{"formula": "LaNi9Si2", "sg": "I4_1/amd, tetragonal", "case": "DFT-r2SCAN optimised crystal structure", "xc": "GGA-PBEsol", "resistivity–mean free path product for transport along a, constant-λ approximation [×10⁻¹⁶ Ω m²]": 27.5, "ρλ along the c axis at constant λ [×10⁻¹⁶ Ω m²]": 11.8, "product of bulk resistivity and electron mean free path ρ0λ (constant λ, conductivity averaged over directions) [×10⁻¹⁶ Ω m²]": 19.1}
{"formula": "CaGa4", "sg": "I4/mmm, tetragonal", "case": "DFT-r2SCAN optimised crystal structure", "xc": "HSE", "resistivity–mean free path product for transport along a, constant-λ approximation [×10⁻¹⁶ Ω m²]": 16.4, "ρλ along the c axis at constant λ [×10⁻¹⁶ Ω m²]": 53.3, "product of bulk resistivity and electron mean free path ρ0λ (constant λ, conductivity averaged over directions) [×10⁻¹⁶ Ω m²]": 21.3}
{"formula": "Pd3Te2", "sg": "Cmcm, orthorhombic", "case": "r²SCAN geometry, a < c < b setting", "xc": "HSE", "resistivity–mean free path product for transport along a, constant-λ approximation [×10⁻¹⁶ Ω m²]": 11.9, "ρλ along the b axis at constant λ [×10⁻¹⁶ Ω m²]": 21.5, "ρλ along the c axis at constant λ [×10⁻¹⁶ Ω m²]": 10.3, "product of bulk resistivity and electron mean free path ρ0λ (constant λ, conductivity averaged over directions) [×10⁻¹⁶ Ω m²]": 13.2}
{"formula": "Mo2SbS2", "sg": "P2_1/m, monoclinic", "case": "after r2SCAN structural relaxation, unit cell with b < a < c", "xc": "r²SCAN", "product of bulk resistivity and electron mean free path ρ0λ (constant λ, conductivity averaged over directions) [×10⁻¹⁶ Ω m²]": 27.9}